{"compound": "Mn3Fe3Si2", "space_group": "P-6m2", "method": "DFT-PBEsol", "V/N [A^3/atom]": 11}
{"compound": "CsCl-type SiRu", "method": "DFT-PBEsol", "V/N [A^3/atom]": 12}
{"compound": "antimony tetroxide (SbO2)", "space_group": "I41/amd, #141", "method": "DFT-PBEsol", "density [g/cm³]": 5.542, "average nearest-neighbor distance [Å]": 2.131, "a [Å]": 4.105, "c-axis length [Å]": 10.94, "minimum nearest-neighbour distance for Sb [Å]": 2.131, "experimental value": "SbO2 (orthorhombic, Pna21): density = 6.64 g/cm³ (298 K)"}
{"compound": "Zn2Cd3S4Te", "space_group": "I-4m2", "method": "DFT-PBEsol", "elastic tensor component C13 [GPa]": 53.87, "elastic tensor component C33 [GPa]": 77.96, "elastic tensor component C44 [GPa]": 21.39, "ν (Hill average)": 0.362, "longitudinal acoustic velocity (polycrystalline average) [km/s]": 4.173, "polycrystalline transverse sound velocity [km/s]": 1.938}
{"compound": "TiTaO4", "space_group": "P-421m, #113", "system": "under biaxial strain of -2.25% in the (001) plane, other dimensions fixed", "method": "DFT-r2SCAN", "average nearest-neighbor distance [Å]": 1.944, "minimum first-shell distance around Ti [Å]": 1.931, "maximum first-shell bond length around titanium [Å]": 2.078}
{"compound": "YInN2", "space_group": "P4/mmm, #123", "system": "pressurized to 3 GPa", "method": "DFT (LDA)", "elastic tensor component C44 [GPa]": 110.0}
{"compound": "Li8PtO6", "space_group": "R-3, #148", "system": "pressurized to 5 GPa", "method": "DFT (LDA)", "calculated direct band gap [eV]": 2.281}
{"compound": "Na4AsF", "space_group": "R-3m, #166", "method": "PET-MAD-S 1.6 (machine-learned potential)", "V/N [A^3/atom]": 20}
{"compound": "ordered Sr0.5Ca0.5TiO3", "space_group": "I-42m, #121", "system": "biaxial ε∥ = -4.5%, (001) plane", "method": "PET-OMat-S (machine-learned potential)", "V/N [A^3/atom]": 11}
{"compound": "BiAlO3", "space_group": "R3c, #161", "system": "pressurized to 5 GPa", "method": "CHGNet 0.3.0 (machine-learned potential)", "bulk elastic modulus [GPa]": 168}
{"compound": "silicon-XII", "system": "biaxial ε∥ = +1%, (0001) plane", "method": "spline MEAM (force field)", "remark": "doubtful: this method may have relaxed the cell to another structure than the given one", "E_strained − E_unstrained [meV/atom]": 3.934, "average in-plane stress (tensile positive) [GPa]": 3.097}
{"compound": "löllingite-type ruthenium diarsenide", "system": "under biaxial strain of +2.4% in the (001) plane, other dimensions fixed", "method": "MS2", "E_strained − E_unstrained [meV/atom]": 26.26, "average in-plane stress (tensile positive) [GPa]": 9.981}